Task: estimate the r2SCAN molecular dynamics result for the recoil ejection of H2O from the surface of HCl-dosed clean amorphous HfO2, 7.5 HCl/nm² (kick to the intact H2O along the outward normal, no covalent anchoring, O sitting 0.14 Å lower than the highest atom, cell area 1.19 nm², 0 K) (remark: not checked against measurements; may be off, as the trajectory didn't conserve energy well; a learned potential made the glass).
Answer: estimated residual outward kinetic energy of H2O after escape, for a recoil energy of 0.671 eV 0.02 eV